| Crystal | Symmetry | Theory | Result |
|---|---|---|---|
| SrNiRuO$_6$ | C2 | r²SCAN+U | density-of-states mass of conduction electrons 6.1 mₑ; 300 K effective density of conduction-band states N$_C$ 3.7e+20 cm⁻³; energy offset of the next same-spin conduction band 0.95 eV; energy of the opposite-spin conduction band minimum above the CBM 0.42 eV; hole effective mass m$_p$* 4.0 mₑ; m$_{dh}$* 4.6 mₑ |
| ordered Cs$_{1.5}$Na$_{0.5}$MoS$_4$ | P$\bar{3}$m1 | r²SCAN + SOC | valence-band spin splitting Δ$_v$ 0.00 meV; VB spin-splitting coefficient α 0.00 eV Å; conduction band spin-splitting energy 0.00 meV; SOC-induced spin-splitting parameter α (conduction band) 0.00 eV Å |
| SrPt$_2$Sb$_2$ | C2/m | r2SCAN | ΔH$_f$ -0.80 eV per atom |
| MnNi$_5$Zn$_6$ | Immm | r2SCAN | on-site magnetic moment m_Mn 3.67 μB |